Formula & Space group & Method & Result \\
\hline
Mg3PdSn & Pmma, orthorhombic & r²SCAN & single-crystal elastic constant C11 102 GPa; single-crystal elastic constant C12 25.1 GPa; single-crystal elastic constant C13 36.8 GPa; single-crystal elastic constant C22 142 GPa; single-crystal elastic constant C23 38.2 GPa; single-crystal elastic constant C33 83.5 GPa \\
Mn3Cr(PO4)6 & R3, rhombohedral & r2SCAN+U & single-crystal elastic constant C11 158 GPa; single-crystal elastic constant C12 24.6 GPa; single-crystal elastic constant C13 49.8 GPa; single-crystal elastic constant C33 113 GPa; single-crystal elastic constant C44 57.1 GPa; single-crystal elastic constant C14 -5.6 GPa \\
La2ZnVO6 & P21/c, monoclinic & r2SCAN+U & single-crystal elastic constant C46 2.2 GPa \\
YPtF7 & P21/c, monoclinic & r²SCAN & single-crystal elastic constant C46 -20.6 GPa \\